Calculated properties

O vacancy defect near the interface of an amorphous Al2O3 film with a β-Ga2O3(-201) substrate, at a depth of 5.0 Å in amorphous Al2O3 from interface 1, 3-fold coordinated by Al / HSE06 hybrid DFT (remark: one site in one model) / net spin moment (charge state +1): 1 μB / shortest distance across the vacancy, Al-Al (charge state +1): 3.01 Å / largest Hirshfeld spin of one atom, on Al (charge state +1): 0.39 μB
NiAl(001)/PbTiO3(001)/NiAl(001) capacitor (P4mm film, Ni-terminated electrodes) under short-circuit boundary conditions, 16 cation planes thick, ending in TiO2 below and PbO above, CsCl-type NiAl strained to fit the film, abrupt single-domain model, polarized away from the top interface / LDA on r²SCAN+rVV10 geometries (remark: the same calculation in HSE06 missed its lab check; carriers spilled into the film in r2SCAN+rVV10, so barriers and fields reflect a pinned band edge, not the interface) / electron barrier (interface that the polarization points away from): 0.73 eV / electron barrier (interface that the polarization points toward): -0.44 eV / hole barrier (interface that the polarization points away from): 0.83 eV / hole barrier (interface that the polarization points toward): 2.00 eV
HCl attack on a Sc(OH)F(H2O)-OSc(OH)2(H2O) cluster representing Sc2O3 with Sc–O bond rupture in aqueous medium, with 3 extra waters treated explicitly, 1 mol L⁻¹ preassembled etchant, metal first coordinates the incoming group / PBE0-D3(BJ)/SMD//B3LYP-D4 (remark: this method missed its lab check; the change with temperature is unreliable; the metal has fewer neighbors than in many solids, so may react far more easily than its film; the metal may hold too few waters; ωB97M-V's barriers on metals are below measured ones; forms with a further bridge, which can be much lower, were left out) / log10 of the Eyring rate per bond in s⁻¹ (80 °C, 1 mol/L of preassociated etchant): 5.9
perovskite SrHfO3 with 4 Hf replaced by Sn in a supercell of 8 formula units, one stress-free SQS supercell, P-1 symmetry, apc ≤ bpc ≤ cpc / DFT-LDA (remark: the same calculation in PBEsol on the r2SCAN+rVV10 structure missed its lab check) / optical permittivity along a: 4.32 / optical permittivity along b: 4.35 / optical permittivity along c: 4.35
hydroxylated (001) surface of anatase TiO2, bearing 4.7 terminal OH groups per square nanometre, reaction O-H* + TiCp2Cl2 → O-Ti(C5H5)2Cl* + HCl (first ligand exchange), lateral cell area of 1.28 nm² / ωB97M-V//r²SCAN+rVV10 (remark: r2SCAN+rVV10 missed its lab check on barriers; a lower path may exist) / activation barrier (from the adsorbed state): 1.21 eV / transition-state energy (relative to the separated reactants): 0.23 eV / reverse barrier (from an intermediate): 1.58 eV
bare Si0.5Ge0.5(100), with buckled dimers (p(2×2)), surface Si atom (bonded to 3 Ge, and to F of the adsorbate; 0.5 Å below the adsorbate-free surface's top heavy atom) beside reacted SiF4 (split into F3Si (on Ge) and F (on Si)), coverage 0.82 per nm² / HSE06 ΔSCF on r²SCAN+rVV10 geometries (remark: its lab check passed, but had no case like this; one random arrangement of the alloy; other products may be lower) / core-level Si 2p3/2 binding energy (from the vacuum level of the adsorbate-free surface, calibrated to one measured line): 105.37 eV / core-level Si 2p3/2 binding-energy shift (relative to the substrate's own line): 1.14 eV
bare amorphous Al2O3 substrate, B atom (bonded to 3 Cl, and to O of the surface) of intact adsorbed BCl3, coverage = 0.90/nm2 / r²SCAN+rVV10 (remark: one small patch, and a learned potential made the glass; at best metastable, as a reacted form is lower; a bond of the surface opens) / shortest bond length B-Cl: 1.79 Å / longest bond length B-Cl: 1.97 Å / bond length B-O (to the surface): 1.43 Å / height above the adsorbate-free surface's top heavy atom: 1.1 Å
2H-WS2 (P63/mmc), Mo on W's site next to interstitial H, 2H polytype, at the measured lattice, charge 0, Cs symmetry, local vibrational mode: the 4th highest of 4, mostly of atoms other than the defect's H, in a phonon gap / r2SCAN meta-GGA / share of the mode's kinetic energy (on an S 1.40 Å from the defect's H): 0.76 / share of the mode's kinetic energy (on the defect's H): 0.05
MgO (Fm-3m), Rh on Mg's site, net spin 1 μB at charge +2 and 0 μB at charge +1 / DD-r²SCAN (remark: the carrier changes its orbital on the way; from an extrapolated curve; such barriers missed their lab check, and real ones can be far lower) / classical capture barrier from the configuration-coordinate curves (hole capture at charge +1): 0.04 eV
amorphous In-Ga-Zn oxide (In:Ga:Zn = 3:1:1), O atom (of those within 4 Å) whose 1s level changes most at an O vacancy (charge 0) / r²SCAN with a full core hole (remark: such values missed their lab check; a learned potential made the glass; some sites may ionize in a larger cell; some sites aren't minima in HSE06; some sites include a lasting rearrangement of the glass) / onset of the O K-edge absorption (where the cross-section reaches 0.25 Mb, with 1 eV broadening, calibrated to ZnO's measured peak, mean over the 6 sites where it's bonded to 3 In): 530.68 eV / onset of the O K-edge absorption (where the cross-section reaches 0.25 Mb, with 1 eV broadening, calibrated to ZnO's measured peak, mean over the 4 sites where it's bonded to 3 In and 1 Ga): 531.74 eV / onset of the O K-edge absorption (where the cross-section reaches 0.25 Mb, with 1 eV broadening, calibrated to ZnO's measured peak, mean over the 3 sites where it's bonded to 1 In, 1 Ga and 2 Zn): 532.07 eV / centroid of the O K-edge absorption (over 528 to 548 eV, with 1 eV broadening, calibrated to ZnO's measured peak, mean over 31 sites): 538.41 eV / centroid of the O K-edge absorption (over 528 to 548 eV, with 1 eV broadening, calibrated to ZnO's measured peak, lowest of 31 sites): 537.86 eV / centroid of the O K-edge absorption (over 528 to 548 eV, with 1 eV broadening, calibrated to ZnO's measured peak, highest of 31 sites): 538.88 eV
hydroxylated monoclinic HfO2(-111), with 2.3 terminal OH and 2.3 bridging OH per nm², reaction O-H* + O-GaMe2* → (O)2GaMe* + CH4 (later ligand exchange; following O-H* + GaMe3 → O-GaMe2* + CH4; the grafted Ga is bonded to one O and one OH of the surface), lateral cell size 1.31 nm² / r²SCAN+rVV10 / highest occupied level of the slab (before the step, relative to vacuum): -6.58 eV / lowest unoccupied level of the slab (before the step, relative to vacuum): -2.08 eV / change in the cell's outward dipole (at the transition state, from the surface before the step): 0.13 e Å
interstitial O near the interface of amorphous HfO2 on amorphous InGaZnO4, 6.9 Å into the amorphous InGaZnO4 from interface 2, bonded to 1 In + 1 O + 1 Zn at charge 0, bonded to 1 Ga + 3 Zn at charge -2, Fermi level at the VBM of amorphous InGaZnO4, against O2 molecules / HISS (remark: one site in one model; includes a wider rearrangement of the stack; not checked against measurements) / formation energy (charge -1): 3.77 eV
a free-standing (101) film of 8 cation layers cut from polar orthorhombic (Pca21) Hf0.5Zr0.5O2, polar axis c, Hf and Zr in alternate planes, with 3 × (O replaced by NH) on each face per 37 Å² cell / LDA on r²SCAN+rVV10 geometries (remark: not checked against measurements; includes the effect of the field from its faces' net charge; the bare film is only metastable; it may have no barrier to the lower form; only metastable) / energy change from the bare film (per O replaced by NH, taking up NH3 and giving off H2O, negative if favorable): 0.904 eV
P42/nmc tetragonal Hf0.5Zr0.5O2 containing 12.5% aluminum and 6.25% molybdenum on the metal sites, no applied stress, one SQS realization with cell contents Hf13Zr13Al4Mo2O64 / r²SCAN+rVV10 (remark: the tetragonal cell is distorted, and is tetragonal only on average) / mean Born effective charge of Al: 3.29 e / mean Born effective charge of Hf: 5.24 e / mean Born effective charge of Zr: 5.31 e / mean Born effective charge of Mo: 6.15 e / mean Born effective charge of O: -2.54 e
amorphous In-Ga oxide (In:Ga = 3:1), Ga atom (bonded to 4 O; 3.94 Å from the defect) at an O vacancy (charge 0; the missing O was bonded to 2 In and 2 Ga; nearest metals Ga at 1.7 Å, In at 2.3 Å, Ga at 2.4 Å, In at 2.5 Å and Ga at 3.5 Å) / LAK on r²SCAN geometries (remark: such values missed their lab check; a learned potential made the glass; the structure isn't a minimum in HSE06; it may ionize in a larger cell) / quadrupole coupling C_Q of ⁷¹Ga: 22.5 MHz
thermal ALD of RuAl on Al/Ru-terminated RuAl(110) from RuO4, then Al(C2H5)3, doses: 10 Pa for 2 s then 100 Pa for 10 s, with 5 s purges / a mean-field microkinetic model on r²SCAN+rVV10//rev-vdW-DF2 (worse than guessing on published processes) (remark: this model missed its lab check; saturation is unsure, as dense layers rebuild the surface; the slab's lower magnetic state isn't used; no growth of RuAl, with solid Al2O3 favoured; that may be false, as this functional puts deposition too far uphill; the co-reactant alone keeps depositing its own metal) / net Al growth per cycle (300 °C): 0.00 atoms/nm² / net Ru growth per cycle (300 °C): 0.00 atoms/nm² / net Al growth per cycle (400 °C): 0.00 atoms/nm² / net Ru growth per cycle (400 °C): 0.00 atoms/nm²